DFT results

Formula	Case	Theory	Remark	Initial-state chemical shift of the Zn 1s binding energy from its mean in the defect-free film [eV]	Initial-state contribution to the Zn 1s binding energy shift, referenced to the same atom with no defect present [eV]
amorphous In-Ga-Zn oxide (In:Ga:Zn = 1:1:4)	Zn atom (bonded to 4 O; to 5 O without the defect; 3.51 Å from the defect) at an O vacancy (charge +2; the missing O was bonded to 1 In, 1 Ga and 1 Zn; nearest metals In at 2.3 Å, Zn at 2.5 Å, Ga at 2.7 Å, In at 3.4 Å and In at 3.5 Å)	r2SCAN	not checked against measurements; a learned potential made the glass; without the cell's charged background, about 0.2 eV higher per unit of positive charge; with the core hole its sign may differ	0.08	0.25
a-InGaZnO4 (low density, 5.53 g/cc)	Zn atom (bonded to 5 O; 3.37 Å from the defect) at interstitial H (charge -1; as H on metal; nearest metals In at 1.8 Å, In at 2.0 Å, In at 3.3 Å, Zn at 3.4 Å and Ga at 3.4 Å)	r2SCAN	not checked against measurements; a learned potential made the glass; usually not the lowest form at this charge; without the cell's charged background, about 0.2 eV higher per unit of positive charge; with the core hole its sign may differ	-0.33	-0.06
amorphous In-Ga-Zn-O (In:Ga:Zn = 1:3:2)	Zn atom (neighbours O at 1.94, 1.98 and 2.11 Å; H at 1.63 Å; nearest metal Ga at 3.00 Å; 1.63 Å from the defect) at an O vacancy holding one H (charge -1; as H on metal; the missing O was bonded to 1 In, 1 Ga and 2 Zn; nearest metals Ga at 1.5 Å, Zn at 1.9 Å, Zn at 2.6 Å, In at 2.7 Å and Ga at 3.6 Å)	r2SCAN	not checked against measurements; a learned potential made the glass; it may ionize in a larger cell; metals trap two of the electrons, and in HSE06 such forms are almost never as stable as charge +1; without the cell's charged background, about 0.2 eV higher per unit of positive charge; with the core hole its sign may differ	0.46	0.17
amorphous In-Zn mixed oxide with a molar In-to-Zn ratio of 1:1	Zn atom (neighbours O at 1.93, 1.96, 2.00 and 2.01 Å; nearest metal Zn at 2.79 Å; 2.26 Å from the defect) at an O vacancy (charge +2; the missing O was bonded to 1 In and 3 Zn; nearest metals Zn at 2.3 Å, Zn at 2.3 Å, Zn at 2.5 Å, In at 2.5 Å and Zn at 3.0 Å)	r2SCAN	not checked against measurements; a learned potential made the glass; without the cell's charged background, about 0.2 eV higher per unit of positive charge; with the core hole its sign may differ	0.56	1.20
amorphous Ga-Zn mixed oxide with a molar Ga-to-Zn ratio of 1:2	Zn atom (bonded to 4 O; to 5 O without the defect; 3.00 Å from the defect) at an O vacancy holding two H (charge 0; as two H on metals; the missing O was bonded to 1 Ga and 3 Zn; nearest metals Zn at 1.6 Å, Ga at 1.9 Å, Zn at 1.9 Å, Zn at 3.0 Å and Zn at 3.2 Å)	r2SCAN	not checked against measurements; a learned potential made the glass; with the core hole its sign may differ	-0.35	0.17
amorphous In-Ga-Zn-O (In:Ga:Zn = 3:1:2)	Zn atom (neighbours O at 1.87, 1.92, 2.00 and 2.02 Å; nearest metal Zn at 2.86 Å; 2.52 Å from the defect) at interstitial H (charge +1; as a hydroxyl; nearest metals Zn at 2.5 Å, In at 2.5 Å, Zn at 2.7 Å, In at 2.8 Å and Ga at 3.5 Å)	r2SCAN	not checked against measurements; a learned potential made the glass; includes a lasting rearrangement of the glass; without the cell's charged background, about 0.2 eV higher per unit of positive charge; with the core hole its sign may differ	0.46	0.44
amorphous In-Zn mixed oxide with a molar In-to-Zn ratio of 1:5	Zn atom (bonded to 4 O; 3.17 Å from the defect) at an O vacancy (charge +2; the missing O was bonded to 4 Zn; nearest metals Zn at 2.0 Å, Zn at 2.4 Å, Zn at 2.4 Å, Zn at 2.5 Å and Zn at 3.2 Å)	r2SCAN	not checked against measurements; a learned potential made the glass; includes a lasting rearrangement of the glass; without the cell's charged background, about 0.2 eV higher per unit of positive charge; with the core hole its sign may differ	-0.05	0.10
amorphous In-Ga-Zn-O (In:Ga:Zn = 1:1:2)	Zn atom (neighbours O at 1.97, 1.97 and 1.99 Å; H at 1.65 Å; nearest metal Zn at 2.78 Å; 1.65 Å from the defect) at an O vacancy holding one H (charge -1; as H on metal; the missing O was bonded to 1 In, 1 Ga and 2 Zn; nearest metals Zn at 1.9 Å, Zn at 1.9 Å, In at 2.5 Å, Ga at 2.9 Å and In at 3.4 Å)	r2SCAN	not checked against measurements; a learned potential made the glass; it may ionize in a larger cell; metals trap two of the electrons, and in HSE06 such forms are almost never as stable as charge +1; includes a lasting rearrangement of the glass; without the cell's charged background, about 0.2 eV higher per unit of positive charge; with the core hole its sign may differ	0.81	0.73
amorphous Ga-Zn mixed oxide with a molar Ga-to-Zn ratio of 1:5	Zn atom (bonded to 3 O; 3.78 Å from the defect) at interstitial H (charge +1; as a hydroxyl; nearest metals Zn at 2.4 Å, Zn at 2.6 Å, Zn at 2.6 Å, Zn at 3.0 Å and Ga at 3.0 Å)	r2SCAN	not checked against measurements; a learned potential made the glass; without the cell's charged background, about 0.2 eV higher per unit of positive charge; with the core hole its sign may differ	1.27	0.02
amorphous In-Ga-Zn-O (In:Ga:Zn = 2:1:2)	Zn atom (with a share of the trapped electrons; neighbours O at 1.92, 1.98 and 2.07 Å; nearest metal In at 2.62 Å; 4.04 Å from the defect) at interstitial H (charge -1; as a hydroxyl; nearest metals Zn at 2.4 Å, Zn at 2.4 Å, Zn at 2.6 Å, In at 2.9 Å and In at 3.0 Å)	r2SCAN	not checked against measurements; a learned potential made the glass; it may ionize in a larger cell; metals trap two of the electrons, and in HSE06 such forms are almost never as stable as charge +1; includes a lasting rearrangement of the glass; without the cell's charged background, about 0.2 eV higher per unit of positive charge; with the core hole its sign may differ	0.20	0.47
amorphous In-Ga-Zn oxide (In:Ga:Zn = 4:2:3)	Zn atom (neighbours O at 1.96, 1.96 and 1.98 Å; H at 1.65 Å; nearest metal Ga at 3.03 Å; 1.65 Å from the defect) at an O vacancy holding one H (charge -1; as H on metal; the missing O was bonded to 1 In, 1 Ga and 1 Zn; nearest metals Ga at 1.4 Å, In at 1.8 Å, Zn at 2.2 Å, In at 3.2 Å and Zn at 3.3 Å)	r2SCAN	not checked against measurements; a learned potential made the glass; it may ionize in a larger cell; metals trap two of the electrons, and in HSE06 such forms are almost never as stable as charge +1; without the cell's charged background, about 0.2 eV higher per unit of positive charge; with the core hole its sign may differ	0.14	0.53
amorphous Ga-Zn mixed oxide with a molar Ga-to-Zn ratio of 2:1	Zn atom (bonded to 3 O; to 4 O without the defect; 2.25 Å from the defect) at an O vacancy (charge 0; the missing O was bonded to 2 Ga and 1 Zn; nearest metals Ga at 1.5 Å, Ga at 1.7 Å, Zn at 2.2 Å, Ga at 3.2 Å and Ga at 3.3 Å)	r2SCAN	not checked against measurements; a learned potential made the glass; with the core hole its sign may differ	0.63	0.86
amorphous In-Ga-Zn-O (In:Ga:Zn = 5:1:3)	Zn atom (bonded to 4 O; 3.84 Å from the defect) at an O vacancy (charge 0; the missing O was bonded to 4 In; nearest metals In at 1.8 Å, In at 2.2 Å, In at 2.3 Å, In at 2.5 Å and In at 3.7 Å)	r2SCAN	not checked against measurements; a learned potential made the glass; with the core hole its sign may differ	0.51	0.10
amorphous In-Ga-Zn-O (In:Ga:Zn = 2:2:1)	Zn atom (bonded to 4 O; 2.61 Å from the defect) at interstitial H (charge +1; as a hydroxyl; nearest metals Ga at 2.3 Å, Ga at 2.5 Å, Zn at 2.6 Å, In at 2.7 Å and Zn at 3.2 Å)	r2SCAN	not checked against measurements; a learned potential made the glass; without the cell's charged background, about 0.2 eV higher per unit of positive charge; with the core hole its sign may differ	0.20	0.24
amorphous Ga-Zn mixed oxide with a molar Ga-to-Zn ratio of 1:1	Zn atom (bonded to 5 O; 2.54 Å from the defect) at interstitial H (charge -1; as a hydroxyl; nearest metals Ga at 2.4 Å, Ga at 2.5 Å, Zn at 2.5 Å, Ga at 2.7 Å and Ga at 2.9 Å)	r2SCAN	not checked against measurements; a learned potential made the glass; metals trap two of the electrons, and in HSE06 such forms are almost never as stable as charge +1; includes a lasting rearrangement of the glass; without the cell's charged background, about 0.2 eV higher per unit of positive charge; with the core hole its sign may differ	0.01	0.06
amorphous In-Ga-Zn-O (In:Ga:Zn = 1:2:1)	Zn atom (bonded to 4 O; 3.71 Å from the defect) at an O vacancy holding two H (charge +2; as one H on metal and a hydroxyl; the missing O was bonded to 1 In, 2 Ga and 1 Zn; nearest metals Ga at 1.7 Å, Ga at 2.2 Å, In at 2.4 Å, Zn at 2.5 Å and Zn at 3.6 Å)	r2SCAN	not checked against measurements; a learned potential made the glass; without the cell's charged background, about 0.2 eV higher per unit of positive charge; with the core hole its sign may differ	0.07	0.28
amorphous In-Zn mixed oxide with a molar In-to-Zn ratio of 1:3	Zn atom (bonded to 4 O; 3.26 Å from the defect) at interstitial H (charge -1; as H on metal; nearest metals Zn at 1.7 Å, Zn at 1.7 Å, Zn at 2.9 Å, In at 2.9 Å and Zn at 3.1 Å)	r2SCAN	not checked against measurements; a learned potential made the glass; usually not the lowest form at this charge; without the cell's charged background, about 0.2 eV higher per unit of positive charge; with the core hole its sign may differ	-0.14	0.01
amorphous In-Ga-Zn-O (In:Ga:Zn = 1:3:6)	Zn atom (bonded to 4 O; 3.59 Å from the defect) at an O vacancy (charge 0; the missing O was bonded to 1 In, 2 Ga and 1 Zn; nearest metals Ga at 1.6 Å, Ga at 1.7 Å, Zn at 1.8 Å, In at 2.8 Å and Ga at 3.2 Å)	r2SCAN	not checked against measurements; a learned potential made the glass; with the core hole its sign may differ	0.59	0.36
amorphous In-Ga-Zn oxide (In:Ga:Zn = 5:1:6)	Zn atom (bonded to 4 O; 2.42 Å from the defect) at an O vacancy holding two H (charge 0; as two H on metals; the missing O was bonded to 3 In; nearest metals In at 2.0 Å, In at 2.4 Å, In at 2.5 Å, In at 2.6 Å and In at 3.1 Å)	r2SCAN	not checked against measurements; a learned potential made the glass; includes a lasting rearrangement of the glass; with the core hole its sign may differ	0.08	-0.09
amorphous In-Zn mixed oxide with a molar In-to-Zn ratio of 2:1	Zn atom (bonded to 4 O; 3.79 Å from the defect) at an O vacancy (charge +2; the missing O was bonded to 4 In; nearest metals In at 2.0 Å, In at 2.1 Å, In at 2.3 Å, In at 2.6 Å and In at 3.4 Å)	r2SCAN	not checked against measurements; a learned potential made the glass; without the cell's charged background, about 0.2 eV higher per unit of positive charge; with the core hole its sign may differ	-0.02	0.19
amorphous In-Ga-Zn-O (In:Ga:Zn = 10:1:1)	Zn atom (bonded to 5 O; 3.59 Å from the defect) at interstitial H (charge -1; as H on metal; nearest metals In at 1.8 Å, In at 2.1 Å, In at 2.9 Å, In at 2.9 Å and In at 3.2 Å)	r2SCAN	not checked against measurements; a learned potential made the glass; usually not the lowest form at this charge; without the cell's charged background, about 0.2 eV higher per unit of positive charge; with the core hole its sign may differ	-0.45	0.04